Calculated properties

Calculations on Co transport along the (112̄3)/[11̄00] symmetric tilt grain boundary in hexagonal close-packed Ru with PBEsol (remark: the same calculation in r2SCAN missed its lab check; may depend on the cell's width) yield a Co interstitial(cy) migration barrier along [112̄2̄] of 1.55 eV.